Calculated properties

Within HSE06-D3(BJ)//r2SCAN+rVV10, the reaction O-SiHCl2* + NH2 → O-SiCl2* + NH3 (hydrogen abstraction by a radical; following O-H* + SiHCl3 → O-SiHCl2* + HCl; the grafted Si is bonded to one O of the surface) on α-cristobalite SiO₂(101) with a single-silanol density of 4.9 nm⁻² (1.63 nm² cell) is found to have a calculated thin-slab band gap including surface states before the reaction of 7.79 eV, a highest occupied level of the slab relative to the vacuum level before the reaction of -9.00 eV, a lowest unoccupied orbital energy of the unreacted slab on the vacuum scale of -1.21 eV, a calculated HOMO–LUMO gap of the thin slab at the TS (including surface states) of 3.65 eV, a calculated gap between the highest occupied and lowest unoccupied levels of the reacted thin slab (surface states included, any gaseous product removed) of 3.08 eV and a highest occupied level of the slab relative to the vacuum level after the reaction and removal of any gaseous product of -6.77 eV.

The etch step (*Si)SiF3 + HF(g) + H2O(g) → *SiH + H2O(g) + SiF4(g) (HF breaking the last Si-Si back bond, with H2O as the proton's relay; once the site has reacted with 2 HF) on Si(110), with one H on each top Si atom (1.25 nm² cell) was studied in HSE06-D3(BJ)//r2SCAN+rVV10 (remark: its k-points omit Γ, so the gap may be too wide), where its calculated band gap of the thin slab before the reaction step, including surface states equals 2.50 eV, its highest occupied level of the slab relative to the vacuum level before reaction equals -5.80 eV and its slab conduction band minimum (CBM) including surface states, relative to vacuum, before reaction equals -3.30 eV.